Simulation summary

formula	symmetry	system	functional	result	experiment
CsCdIrCl6	P312	-	vdW-DF-cx	B0 22 GPa	-
Ta2Ni5Pd5	#47	under uniaxial strain of -1% in the [010] direction	r2SCAN	volume 13.4 Å³/atom	-
Sn2Pb7Si	#8	at 2 GPa	r2SCAN	DOS within ~0.2 eV of EF 0.174 states/eV per atom	-
Ag5Pd5Sn2	#25	Pmm2-ordered, unlike-pair fraction 58%	r2SCAN	ΔEf -0.20 eV/atom	-
Nb2Ir2In	#127	-	MACE-MPA-0 (machine-learned potential)	lowest optical-branch frequency at the BZ center (negative for an imaginary mode) 48.80 cm-1	-
C2H6Zn	#14	at 4 GPa	LDA	directionally averaged hole effective mass (harmonic mean) 1.619 m0	-
LaF3	P63/m	-	PBEsol	ρ_calc 5.034 g cm⁻³; mean distance to the closest neighbouring atom 2.404 Å; a 6.228 Å; unit-cell parameter c 3.848 Å; average La-site bond length (9 nearest neighbors) 2.453 Å	LaF3 (P-3c1): density 5.936 g/cm³
LaZnAl2Si	#107	-	r2SCAN	ΔEf -0.48 eV/atom	-